First-principles data

* reactant-side complex on the gas-phase abstraction pathway from CoH(PF3)4 + H to Co(PF3)4 + H2, doublet: ωB97X-V Co-H distance (bond that the reaction breaks) 1.50 Å, Co-H Mayer bond order (bond that the reaction breaks) 0.71, H-H distance (bond that the reaction forms) 1.89 Å, H-H Mayer bond order (bond that the reaction forms) 0.05